Within RPBE, the (0001) surface of mitrofanovite Pt3Te4 (R-3m) is found to have an adsorption energy of H by RPBE of 0.52 eV, an adsorption energy of OOH by RPBE of 4.291 eV and an adsorption energy of H less that of OOH by RPBE of -3.77 eV. Within RPBE, the (10-12) surface of AuPrGe (P63mc) is found to have an adsorption energy of H by RPBE of -0.53 eV, an adsorption energy of CO by RPBE of -0.64 eV and an adsorption energy of H less that of CO by RPBE of 0.11 eV. The (01-18) surface of TiSc3N4 (R-3m) (slab: large) was studied in RPBE, where its adsorption energy of H by RPBE equals 0.21 eV, its adsorption energy of N by RPBE equals 1.21 eV and its adsorption energy of H less that of N by RPBE equals -1.001 eV. Within RPBE, the (210) surface of BeCd4Te5 (I-4) (remark: relaxed again to a volume 9% larger than its try's) is found to have an adsorption energy of H by RPBE of 1.56 eV. Within RPBE, the (100) surface of rock salt titanium carbide (Fm-3m) is found to have an adsorption energy of H by RPBE of -0.39 eV, an adsorption energy of OH by RPBE of 0.61 eV and an adsorption energy of H less that of OH by RPBE of -1.00 eV. The (100) surface of CuAsTe (Pnma) was studied in RPBE, where its adsorption energy of H by RPBE equals 0.88 eV, its adsorption energy of OOH by RPBE equals 4.293 eV and its adsorption energy of H less that of OOH by RPBE equals -3.41 eV. Within RPBE, the (010) surface of InScS3 (Cmc21) is found to have an adsorption energy of H by RPBE of 1.32 eV. The (001) surface of CsHgTl3 (I4mm) was studied in RPBE (remark: relaxed again to an a axis 6% longer than its try's), where its adsorption energy of H by RPBE equals 0.52 eV. Within RPBE, the (001) surface of Ti4O5 (I4/m) is found to have an adsorption energy of H by RPBE of -0.103 eV. Within RPBE, Pd8Au2Te (C2/m) is found to have an adsorption energy of H by RPBE of -0.42 eV, an adsorption energy of S by RPBE of -1.195 eV and an adsorption energy of H less that of S by RPBE of 0.78 eV. Within RPBE, the (201) surface of InSc3S (Pnma) is found to have an adsorption energy of H by RPBE of -0.87 eV. The (10-13) surface of Al4La3Si6 (P-3m1) was studied in RPBE, where its adsorption energy of H by RPBE equals -0.31 eV.